{"formula": "fluorine-passivated Si(100)-2×1 surface with a single F on every dimer atom", "case": "surface Si atom (bonded to 4 Si; 2.7 Å below the surface's top heavy atom; one of 8 alike)", "xc": "r2SCAN+rVV10", "shortest bond length Si-Si [Å]": 2.35, "longest bond length Si-Si [Å]": 2.37}